Computed values

| Formula | Symmetry | Functional | Bulk modulus [GPa] |
|---|---|---|---|
| ScSbTe3 | P2/m | MACE-MPA-0+D3(BJ) (machine-learned potential) | 28 |